Calculated properties

harmonic transition-state theory on RPBE//rev-vdW-DF2 predicts that the reaction Ru(CH3CH)Cp(CO)2* → RuCp(CO)2* + CH3CH* on Ru(10-11) (remark: the barrier may be far too high, as the path may not begin at the reactant's lowest pose) has a log10(k1/s⁻¹), forward step, T = 200 °C of 6.1, a log10(k1/s⁻¹), forward step, T = 300 °C of 7.4, a log10(k1/s⁻¹), forward step, T = 400 °C of 8.3 and a log10 of the reverse rate constant in s⁻¹ at 300 °C, per site at unit coverages of 0.0.

harmonic transition-state theory on RPBE//rev-vdW-DF2 gives the reaction Mo(CH2CHCH2)Cp(CO)2* → Mo(cyclo[CCHCHCHCH])(CH2CHCH2)(CO)2* + H* on Mo(321) (remark: a lower path, on which other bonds change too, may exist; the barrier may be far too high, as the path may not begin at the reactant's lowest pose) a log10(k1/s⁻¹), forward step, T = 200 °C of -3.6, a log10(k1/s⁻¹), forward step, T = 300 °C of -0.5, a log10(k1/s⁻¹), forward step, T = 400 °C of 1.7, a log10 of the reverse rate constant in s⁻¹ at 300 °C, per site at unit coverages of -9.9 and a log10 γ at 300 °C, γ = reaction probability per gas-surface collision of 0.0.